DFT results

AgIrS2 (R-3m, rhombohedral) / HSE06 / calculated band gap: 1.86 eV
CsScS2 (P-3m1, trigonal) / LC-ωPBE / calculated band gap: 7.63 eV
Li5CuO4 (C2/m), -1.5% biaxial strain in the (100) plane / HSE06 / calculated band gap: 2.78 eV
SnGe3C2 (Cm), at 2 GPa / HSE12s / calculated band gap: 0.00 eV